First-principles data

According to PBEsol, Au4NbMg3 [P4/mmm] has a bulk elastic modulus of 113 GPa.